DFT results

- N vacancy close to the Al₀.₂₅Ga₀.₇₅N(0001)/Al₂O₃ interface, 0.9 Å deep in Al₀.₂₅Ga₀.₇₅N from interface 2, the N-polar (000-1) face of Al₀.₂₅Ga₀.₇₅N in contact with Al₂O₃, coordinated by 1 Al and 3 Ga: HSE06 hybrid DFT (remark: one site in one model; one charge is only metastable; this method missed its lab check) vertical level above valence band of Al0.25Ga0.75N (charge 0 to -1) 4.51 eV, relaxation energy after the vertical transition (charge 0 to -1) 0.46 eV, vertical level above valence band of Al0.25Ga0.75N (charge -1 to 0) 3.30 eV, relaxation energy after the vertical transition (charge -1 to 0) 0.75 eV, mass-weighted displacement ΔQ between the charge states (0/-1) 2.5 amu^½ Å